Task: estimate the r²SCAN result for Sc2ZrB5 (space group Cmcm) (remark: the magnetic order is undecided).
Answer: magnetic moment 0.04 μB per atom

Q: What does r²SCAN give for Ti₃O₃N₂ (space group Cmcm)?
A: The formation energy is -2.60 eV per atom.

Task: estimate the PBE0 result for Re₃RuNi₂O₁₁F (space group Amm2).
Answer: density 8.33 g/cm³ and energy above competing phases 75 meV/atom

Q: What does r²SCAN give for the (11-21) surface of Ni6BP2 (space group P-6)?
A: The adsorption energy of H2O by r2SCAN is -0.59 eV.

Task: estimate the r²SCAN result for ordered MgHf₀.₅Zr₀.₅N₂ (space group R3̄m).
Answer: electronic permittivity by r2SCAN 7.44

Q: What does HSE06 give for Pm2O3 (space group P-3m1) (remark: 4f levels left out)?
A: The calculated band gap is 5.35 eV.

Q: What does r²SCAN+rVV10 give for Sn₈Ga₃₁MoSb₁₆Te₈ (space group Cm)?
A: The density is 5.53 g/cm³, the energy above competing phases is 78 meV/atom and the cohesive energy is 3.15 eV/atom.

Task: estimate the r²SCAN result for Nb₆Sr₃Cl₂F₁₈ (space group P3̄m1).
Answer: formation energy -3.19 eV per atom